Within DFT-PBEsol, cobalt on the iron site in Heusler TiFe2Sn (25% Co doping) (remark: doubtful: the average over energy may be far from the value at the Fermi level itself, and can even change the other way) is found to have a spin polarisation in the vicinity of the Fermi level of 24.49 %.
ReW3S6Se2 in P3m1 was studied in PBE+D3(BJ), where its spin polarisation in the vicinity of the Fermi level equals 17.77 % and its maximum site-projected spin moment equals 0.290 μB.
Within PW91, a CsCl-type HfCo(110) slab (8.9 Å thick) (remark: doubtful) is found to have a spin polarisation in the vicinity of the Fermi level of 11.15 %.
MnFeRh2 in Fm-3m was studied in DFT-PBEsol, where its spin polarisation in the vicinity of the Fermi level equals 1.84 %, its Voigt–Reuss–Hill shear modulus equals 94.87 GPa, its VRH Young's modulus equals 245.8 GPa, its highest Γ-point phonon frequency of the simulation cell equals 243.1 cm-1, its polarization-averaged intraband plasma energy equals 3.878 eV and its mean ρ0 × λ over crystal directions equals 12.00 10⁻¹⁶ Ω m².
The (11-20) surface of CoAg in P-6m2 (5.4 Å film) was studied in DFT-PBE, where its spin polarisation in the vicinity of the Fermi level equals -73.10 % and its maximum site-projected spin moment equals 1.854 μB.
The (11-20) surface of RhCu in P-6m2 (5.3 Å film) was studied in DFT-PBEsol (remark: doubtful), where its spin polarisation in the vicinity of the Fermi level equals -25.03 % and its maximum site-projected spin moment equals 0.767 μB.
Within DFT-PBEsol, a CoFe(10-10) slab in R-3m (5.0 Å thick) is found to have a spin polarisation in the vicinity of the Fermi level of -66.13 % and a maximum site-projected spin moment of 2.791 μB.
NiO in Fm-3m was studied in DFT-PBEsol (remark: not the ground state), where its spin polarisation in the vicinity of the Fermi level equals -12.38 %.
CoAuCuIn in F-43m was studied in DFT (LDA) (remark: doubtful), where its spin polarisation in the vicinity of the Fermi level equals -6.71 % and its maximum site-projected spin moment equals 0.143 μB.
Within r2SCAN+rVV10, a neutral titanium interstitial in β-titanous chloride (24 atoms per supercell) (remark: doubtful) is found to have a spin polarisation in the vicinity of the Fermi level of 36.92 %.
Within DFT (LDA), the (001) surface of MnZnTe2 in Pnnm (4.2 Å film) is found to have a spin polarisation in the vicinity of the Fermi level of 7.93 % and a maximum site-projected spin moment of 3.828 μB.
Tantalum on the ruthenium site in RuVF6Cl2 in Fm-3m (1/4 substitution) was studied in DFT-PBE (remark: doubtful), where its spin polarisation in the vicinity of the Fermi level equals 27.65 % and its maximum site-projected spin moment equals 1.897 μB.
Silver on the palladium site (site 2 of 3) in NiPd in P4mm (16.7% Ag doping) was studied in DFT (LDA) (remark: doubtful: the average over energy may be far from the value at the Fermi level itself, and can even change the other way), where its spin polarisation in the vicinity of the Fermi level equals -54.88 %.
A thin (110)-oriented layer of CoPt (thickness t ≈ 11 Å) was studied in DFT-PBEsol (remark: doubtful), where its spin polarisation in the vicinity of the Fermi level equals -72.67 %.
Within DFT-PBEsol, L12 Fe3Ga is found to have a spin polarisation in the vicinity of the Fermi level of -23.22 % and a maximum site-projected spin moment of 2.307 μB. As measured, Fe3Ga (Fm-3m) has an ordered moment of 1.5 μB (for Fe, 298 K, site A).
Within DFT-PBEsol, hcp cobalt metal in P63/mmc (remark: doubtful) is found to have a spin polarisation in the vicinity of the Fermi level of -48.19 %.